DFT results

We ran HSE06 on r²SCAN geometries on a Ga atom (neighbours O at 1.82, 1.87, 1.88 and 1.90 Å; nearest metal Zn at 2.99 Å; 2.31 Å from the defect) at an O vacancy (charge +1; the missing O was bonded to 2 In and 2 Ga; nearest metals In at 2.1 Å, Ga at 2.3 Å, In at 2.3 Å, Ga at 2.4 Å and In at 3.0 Å) in amorphous InGaZnO_x (In/Ga/Zn molar ratio 3/2/1) (remark: not checked against measurements; a learned potential made the glass; it may ionize in a larger cell; this method's Ga and In couplings were 30 to 70% too small in two measured radicals; the isotropic part lacks core polarization; this form is never the stable one in HSE06) and found that its Ga-69 isotropic HFCC is 104 MHz, its principal ⁶⁹Ga hyperfine coupling constant of smallest magnitude is 100 MHz, its gallium-69 principal hyperfine parameter A of intermediate magnitude is 101 MHz and its principal ⁶⁹Ga HFCC (largest in magnitude) is 112 MHz.